Computed values

## SiO₂ layer on the 4H-SiC(1-100) surface, C atom (bonded to 1 C at 1.66 Å and 3 Si at 1.88 to 1.94 Å; bonded to the added C; 1.3 Å into the 4H-SiC from the interface) at C on Si's site (charge 0; 2.0 Å into the 4H-SiC from the interface) in a stack
HSE results
remark: one small model of the interface
carbon partial atomic charge (IAO scheme, ground state): -0.82 e